Calculated properties

PBEsol on rescaled r2SCAN geometries predicts that (10-10) cleavage of hexagonal TiB₂ (space group P6/mmm) (AlB2-type structure, cut between atomic planes 0.87 Å apart, with B outermost on one side and Ti on the other) (remark: not checked against measurements) has a relaxed cleavage energy (sum over both faces, 1×1 cell) of 9.86 J/m2, an unrelaxed work of separation (both surfaces combined) of 10.78 J/m2 and a critical stress σc for rigid cleavage, estimated at the r²SCAN peak-stress opening of 70.0 GPa. r²SCAN predicts that cleavage on the (001) plane of TiSi2 (space group Cmcm) (C49 structure, axes a < c < b, cut between atomic planes 1.78 Å apart, with Ti and Si outermost on both sides) (remark: not checked against measurements) has a relaxed cleavage energy (sum over both faces, 1×1 cell) of 3.28 J/m2, an unrelaxed work of separation (both surfaces combined) of 3.57 J/m2, a σ_max of the rigid traction–separation curve of 35.4 GPa, a critical opening δc at peak cohesive stress of 0.55 Å and an unrelaxed cleavage energy per broken bond of 0.59 eV. r²SCAN gives (110) cleavage of tetragonal AuCu (space group P4/mmm) (L10 structure, with a stepped cut in a cell of 2.84 × 7.18 Å) (remark: not checked against measurements) a relaxed work of separation W_sep for the lowest-energy structure found with r2SCAN (both surfaces combined) of 2.53 J/m2. PBEsol on rescaled r2SCAN geometries predicts that cleavage on the (10-11) plane of Bi (space group R-3m) (A7 structure, with a stepped cut in a cell of 9.06 × 9.80 Å at 62°) (remark: not checked against measurements; may depend on the slab's thickness) has a relaxed work of separation W_sep for the lowest-energy structure found with r2SCAN (both surfaces combined) of 1.095 J/m2. r²SCAN gives (100) cleavage through a layer of substitutional Ti on Cu sites in cubic Cu (space group Fm-3m) (3.92 Ti per nm² or 1 per 4 primitive cells of the plane, neutral cell, cut between atomic planes 1.79 Å apart) (remark: not checked against measurements) a relaxed work of separation W_sep (both surfaces combined) of 3.52 J/m2. HSE06 on r2SCAN geometries predicts that cleavage on the (10-11) plane of LiNbO3 (space group R3c) (LiNbO3-type structure, a corrugated cut whose sides interlock by 0.60 Å, with O outermost on both sides) (remark: not checked against measurements; may depend on the slab's thickness; the slab may have begun to change phase, so it may depend on the thickness) has a relaxed cleavage energy (sum over both faces, 1×1 cell) of 2.27 J/m2. r2SCAN+rVV10 on r2SCAN geometries gives (10-10) cleavage of hexagonal BeO (space group P6₃mc) (wurtzite structure, cut between atomic planes 1.56 Å apart, with Be and O outermost on both sides) (remark: not checked against measurements) a relaxed cleavage energy (sum over both faces, 1×1 cell) of 3.29 J/m2, an unrelaxed work of separation (both surfaces combined) of 5.27 J/m2 and a critical stress σc for rigid cleavage, estimated at the r²SCAN peak-stress opening of 42.1 GPa. HSE06 on r2SCAN geometries gives (111) cleavage of cubic TiSrO₃ (space group Pm-3m) (cubic perovskite structure, with a stepped cut in a cell of 5.52 × 9.57 Å) (remark: not checked against measurements; in r2SCAN the structure is unstable, or nearly so, even before it's strained; may depend on the slab's thickness) a relaxed work of separation W_sep for the lowest-energy structure found with r2SCAN (both surfaces combined) of 2.46 J/m2. r²SCAN predicts that (111) cleavage through a layer of substitutional Os on Ir sites in cubic Ir (space group Fm-3m) (3.91 Os per nm² or 1 per 4 primitive cells of the plane, neutral cell, cut between atomic planes 2.22 Å apart) (remark: not checked against measurements) has a relaxed work of separation W_sep (both surfaces combined) of 5.21 J/m2. PBEsol on rescaled r2SCAN geometries gives (101) cleavage of tetragonal Al₃Ta (space group I4/mmm) (D022 structure, with a stepped cut in a cell of 5.04 × 7.40 Å at 73°) (remark: not checked against measurements; may be of another magnetic state) a relaxed work of separation W_sep for the lowest-energy structure found with r2SCAN (both surfaces combined) of 4.13 J/m2. RPBE on rescaled r2SCAN geometries predicts that (111) cleavage through a layer of substitutional Pd on Rh sites in cubic Rh (space group Fm-3m) (4.0 Pd per nm² or 1 per 4 primitive cells of the plane, neutral cell, cut between atomic planes 2.19 Å apart) (remark: not checked against measurements; may be of another magnetic state) has a relaxed work of separation W_sep (both surfaces combined) of 3.37 J/m2. r²SCAN gives (100) cleavage through a layer of substitutional Hf on Mo sites in cubic Mo (space group Im-3m) (2.52 Hf per nm² or 1 per 4 primitive cells of the plane, neutral cell, cut between atomic planes 1.58 Å apart) (remark: not checked against measurements; r2SCAN probably overstates the clean faces' magnetism) a relaxed work of separation W_sep (both surfaces combined) of 6.55 J/m2. HSE06 on r2SCAN geometries gives (100) cleavage of cubic InP (space group F-43m) (with a stepped cut in a cell of 5.91 × 5.91 Å) (remark: not checked against measurements; the clean faces are a reconstruction, which may need heat to form; may depend on the slab's thickness) a relaxed work of separation W_sep for the lowest-energy structure found with r2SCAN (both surfaces combined) of 1.859 J/m2. PBEsol on rescaled r2SCAN geometries gives (11-20) cleavage of hexagonal SiC (space group P6₃mc) (4H polytype, cut between atomic planes 1.54 Å apart, with Si and C outermost on both sides) (remark: not checked against measurements) a relaxed cleavage energy (sum over both faces, 1×1 cell) of 5.99 J/m2, an unrelaxed work of separation (both surfaces combined) of 7.38 J/m2 and a critical stress σc for rigid cleavage, estimated at the r²SCAN peak-stress opening of 56.0 GPa. r²SCAN predicts that (10-10) cleavage of hexagonal Os (space group P6₃/mmc) (cut between atomic planes 1.58 Å apart) (remark: not checked against measurements; r2SCAN probably overstates the clean faces' magnetism) has a relaxed cleavage energy (sum over both faces, 1×1 cell) of 7.34 J/m2, an unrelaxed work of separation (both surfaces combined) of 7.67 J/m2, a σ_max of the rigid traction–separation curve of 55.5 GPa, a critical opening δc at peak cohesive stress of 0.56 Å and an unrelaxed cleavage energy per broken bond of 0.94 eV. r²SCAN gives (11-20) cleavage of hexagonal Hf (space group P6₃/mmc) (cut between atomic planes 1.60 Å apart) (remark: not checked against measurements; r2SCAN probably overstates the clean faces' magnetism) a relaxed cleavage energy (sum over both faces, 1×1 cell) of 4.03 J/m2, an unrelaxed work of separation (both surfaces combined) of 4.35 J/m2, a σ_max of the rigid traction–separation curve of 20.5 GPa, a critical opening δc at peak cohesive stress of 0.8 Å and an unrelaxed cleavage energy per broken bond of 0.63 eV. PBEsol on rescaled r2SCAN geometries gives (001) cleavage of tetragonal SiO₂ (space group P4₂/mnm) (rutile-type structure, cut between atomic planes 1.33 Å apart, with Si and O outermost on both sides) (remark: not checked against measurements; may depend on the slab's thickness) a relaxed cleavage energy (sum over both faces, 1×1 cell) of 5.75 J/m2. RPBE on rescaled r2SCAN geometries gives (211) cleavage of cubic AlFe (space group Pm-3m) (a cut that shares one atomic plane's atoms between the two sides, with Al outermost on one side and Fe on the other) (remark: not checked against measurements) a relaxed cleavage energy (sum over both faces, 1×1 cell) of 4.48 J/m2. HSE06 on r2SCAN geometries predicts that (111) cleavage of cubic SrF₂ (space group Fm-3m) (fluorite-type structure, cut between atomic planes 1.67 Å apart, with F outermost on both sides) (remark: not checked against measurements) has a relaxed cleavage energy (sum over both faces, 1×1 cell) of 0.723 J/m2. PBEsol on rescaled r2SCAN geometries predicts that cleavage on the (100) plane of HfSi2 (space group Cmcm) (C49 structure, axes c < a < b, a cut that shares one atomic plane's atoms between the two sides, with 1 Hf and 1 Si per cell outermost on one side and 1 Hf and 3 Si per cell on the other) (remark: not checked against measurements; may be of another magnetic state) has a relaxed cleavage energy (sum over both faces, 1×1 cell) of 4.24 J/m2. RPBE on rescaled r2SCAN geometries predicts that (110) cleavage of tetragonal Pt₂Si (space group I4/mmm) (cut between atomic planes 1.39 Å apart, with Pt outermost on one side and Si on the other) (remark: not checked against measurements) has a relaxed cleavage energy (sum over both faces, 1×1 cell) of 3.30 J/m2, an unrelaxed work of separation (both surfaces combined) of 3.50 J/m2 and a critical stress σc for rigid cleavage, estimated at the r²SCAN peak-stress opening of 26.7 GPa. PBEsol on rescaled r2SCAN geometries predicts that (100) cleavage of cubic SrO (space group Fm-3m) (cut between atomic planes 2.58 Å apart, with Sr and O outermost on both sides) (remark: not checked against measurements) has a relaxed cleavage energy (sum over both faces, 1×1 cell) of 1.13 J/m2, an unrelaxed work of separation (both surfaces combined) of 1.183 J/m2 and a critical stress σc for rigid cleavage, estimated at the r²SCAN peak-stress opening of 9.09 GPa. r²SCAN predicts that (100) cleavage of cubic CaF₂ (space group Fm-3m) (fluorite-type structure, with a stepped cut in a cell of 3.84 × 7.69 Å) (remark: not checked against measurements; may depend on the slab's thickness) has a relaxed work of separation W_sep for the lowest-energy structure found with r2SCAN (both surfaces combined) of 1.907 J/m2. r²SCAN predicts that (100) cleavage of cubic TiRu (space group Pm-3m) (with a stepped cut in a cell of 3.07 × 6.13 Å) (remark: not checked against measurements; r2SCAN probably overstates the clean faces' magnetism) has a relaxed work of separation W_sep for the lowest-energy structure found with r2SCAN (both surfaces combined) of 6.03 J/m2. HSE06 on r2SCAN geometries gives (100) cleavage of cubic BN (space group F-43m) (with a stepped cut in a cell of 5.11 × 5.11 Å) (remark: not checked against measurements; may depend on the slab's thickness) a relaxed work of separation W_sep for the lowest-energy structure found with r2SCAN (both surfaces combined) of 9.95 J/m2.